DFT results

[DD-RSH-CAM] monoclinic As2Te3, carbon-for-arsenic substitution (C_As), at the 4i position with 3 Te nearest neighbours at 2.67 Å on average: distance from the C atom to its nearest neighbour, Te (charge +1) = 2.05 Å, displacement of the C atom from the lattice site (charge +1) = 0.90 Å, distance from the C atom to its nearest neighbour, Te (charge 0) = 2.08 Å, displacement of the C atom from the lattice site (charge 0) = 0.80 Å
[DD-RSH-CAM] rhombohedral Sb2Te3, carbon-for-antimony substitution (C_Sb): distance from the C atom to its nearest neighbour, Te (charge +1) = 2.07 Å, displacement of the C atom from the lattice site (charge +1) = 1.39 Å, distance from the C atom to its nearest neighbour, Te (charge 0) = 2.09 Å, displacement of the C atom from the lattice site (charge 0) = 1.41 Å, distance from the C atom to its nearest neighbour, Te (charge -1) = 2.09 Å, displacement of the C atom from the lattice site (charge -1) = 1.51 Å